{"compound": "Ni2CuTeS5", "space_group": "Cm", "method": "MACE-MPA-0 (machine-learned potential)", "remark": "doubtful: it includes the strain energy of another functional's geometry", "ΔH_mix relative to Ni2CuTe6 (C2/m) and Ni2CuS6 (C2/m) [meV/atom]": 48.45}
{"compound": "chromium germanide (Cr3Ge)", "space_group": "Pm-3n", "method": "DFT (PBEsol)", "volume [Å3/atom]": 11.6}
{"compound": "intermetallic PtZn3", "space_group": "Pm-3m", "system": "substitutional Co on the Pt site (Co_Pt), 1 in 8", "method": "SevenNet-0 (machine-learned potential)", "substitution energy E_sub [eV]": 1.10}
{"compound": "magnesium ruthenium cobalt germanide (MgRuCoGe)", "space_group": "F-43m", "system": "neutral Ge-on-Mg antisite defect (Ge_Mg), 32-atom cell", "method": "r2SCAN+rVV10", "density of states N(E) averaged over approximately EF ± 0.4 eV [states/eV per atom]": 0.352}
{"compound": "Ga2Se2Te", "space_group": "I41md", "system": "Au substituting for Ga, 1 in 16", "method": "MS-PBEl", "computed widest band gap in the vicinity of the Fermi level [eV]": 1.631, "computed E_LUMO − E_HOMO [eV]": 0.214}
{"compound": "magnesium zinc molybdenum nitride (MgZnMo2N4)", "space_group": "P-3m1", "system": "neutral vacant Mo site (Va_Mo), 32-atom cell, from the pure elements", "method": "BLYP", "remark": "doubtful: it includes the strain energy of another functional's geometry", "defect formation energy [eV]": 5.92}
{"compound": "intermetallic Mg3YNi8", "space_group": "R3m", "method": "HISS", "density of states N(E) averaged over approximately EF ± 0.4 eV [states/eV per atom]": 0.521}
{"compound": "HfNb2WN2", "space_group": "P4mm", "system": "neutral Hf vacancy, 24-atom cell, from the pure elements", "method": "DFT (r2SCAN)", "defect formation energy [eV]": 3.49}